Calculated properties

At the Quantum ESPRESSO (PBE) level, cubic (3C) carbon 10 microns thick at a doping level of 1 x 10^16 cm^-3 (remark: an upper limit) shows a log₁₀ tunnelling current density at breakdown of -20 A/cm².

At the VASP (mBJ) level, 1.5-micron-thick Al3InAs4 with 2E15/cm³ doping (remark: an upper limit) shows a log₁₀ tunnelling current density at breakdown of -20 A/cm².

According to VASP (mBJ), 2.5-micron-thick AlGa3P4 with 8E15/cm³ doping (remark: an upper limit) has a log₁₀ tunnelling current density at breakdown of -20 A/cm².

According to Band-to-band tunnelling model with HSE06 gap and PBE momentum matrix elements, a 3.2 µm 4H-Al3GaN4 drift layer doped at 2×10¹⁵ cm⁻³ has a log₁₀ tunnelling current density at breakdown of -11.8 A/cm².

According to band-to-band tunnelling in the simulated diode, from HSE06-matched PBE bands, 0.65-micron-thick Al3InP4 with 1E15/cm³ doping (remark: an upper limit) has a log₁₀ tunnelling current density at breakdown of -20 A/cm².

At the VASP (mBJ) level, 2e15 cm-3 doped 2H-SiC of thickness 7 µm (remark: an upper limit) shows a log₁₀ tunnelling current density at breakdown of -20 A/cm².

According to VASP (PBE), 0.5 µm of Si, doped to 2e15 cm⁻³ (remark: an upper limit) has a log₁₀ tunnelling current density at breakdown of -20 A/cm².

According to VASP (mBJ), 0.8 µm of GaAs, doped to 1e15 cm⁻³ (remark: an upper limit) has a log₁₀ tunnelling current density at breakdown of -20 A/cm².

According to Band-to-band tunnelling model with HSE06 gap and PBE momentum matrix elements, a 20-µm-thick zinc-blende GaInN2 drift layer with a doping concentration of 2×10¹⁵ cm⁻³ has a log₁₀ tunnelling current density at breakdown of -10.5 A/cm².

At the VASP (mBJ) level, 0.92 µm of Ga2AsP, doped to 1e15 cm⁻³ (remark: an upper limit) shows a log₁₀ tunnelling current density at breakdown of -20 A/cm².